Calculated properties

Pd₄CuNiIn₆ (I4/mmm, tetragonal) by LDA (remark: doubtful: it includes the strain energy of another functional's geometry) → alloy formation enthalpy from the P4/mmm parent compounds Pd₂CuIn₃ and Pd₂NiIn₃ -0.738 meV per atom